crystal, case, theory, length of the new Sb-P bond in the product [Å], length of the new C-Ga bond in the product [Å]
adsorbate-free GaP(110), "reaction Sb(CH3)3(g) → Sb(CH3)2* + CH3* (dissociative adsorption; Sb(CH3)2 goes to the P atom and CH3 to the Ga atom) at two bonded surface atoms (bare Ga and bare P), cell area 1.25 nm²", r²SCAN+rVV10, 2.55, 1.98